ωB97X-D3(BJ) predicts that the product complex of the gas-phase ligand exchange Mo((CH3)3CN)2(N(CH3)2)2 + SiH2Cl2 → MoH((CH3)3CN)2(N(CH3)2) + SiHCl2N(CH3)2 (in the singlet electronic state) has a Mo-N distance (bond that the reaction breaks) of 2.21 Å, a Mo-N Mayer bond order (bond that the reaction breaks) of 0.46, a Si-H distance (bond that the reaction breaks) of 4.15 Å, a Si-H Mayer bond order (bond that the reaction breaks) of 0.00, a Mo-H distance (bond that the reaction forms) of 1.70 Å and a Mo-H Mayer bond order (bond that the reaction forms) of 0.82. ωB97X-D3(BJ) gives the gas-phase reaction Mo(N(CH3)2)4 + cyclo[OSiH2OSiH2] → Mo(OSiH2OSiH2N(CH3)2)(N(CH3)2)3 (second reactant: a molecular model of a siloxane ring of two Si; surface modeled: silica) a Mo-N distance (reacting bond in the first reactant) of 1.93 Å, a Mo-N Mayer bond order (reacting bond in the first reactant) of 0.96, a Hirshfeld charge on the Mo in the first reactant of 0.64 e, a Si-O distance (reacting bond in the second reactant) of 1.68 Å, a Si-O Mayer bond order (reacting bond in the second reactant) of 1.06 and a Hirshfeld charge on the Si at the reaction site in the second reactant of 0.5 e. ωB97X-D3(BJ) predicts that the protolytic elimination of HCl from Mo(NH₂)₂Cl₃ + NH₃ to form Mo(NH₂)₃Cl₂ in the gas phase has a Mo-N distance (new bond in the first product) of 1.92 Å, a Mo-N Mayer bond order (new bond in the first product) of 1.20, a Hirshfeld charge on the Mo in the first product of 0.75 e, a H-Cl distance (new bond in the second product) of 1.28 Å and a H-Cl Mayer bond order (new bond in the second product) of 0.99.